DFT results

Q: What does PET-OMAD-S+D3(BJ) (machine-learned potential) give for a neutral B vacancy (site 2 of 3) in GaB3As3Sb (Pmm2) (32-atom cell, from the pure elements)?
A: The formation enthalpy is 0.55 eV.